Calculations on Cu1 La1 S1 Se2 Sn1 [No. 63] with r2SCAN yield a formation enthalpy of -1.13 eV atom⁻¹.
With r2SCAN, we obtain for F6 Nb1 Tl1 [No. 225] a formation enthalpy of -3.07 eV atom⁻¹.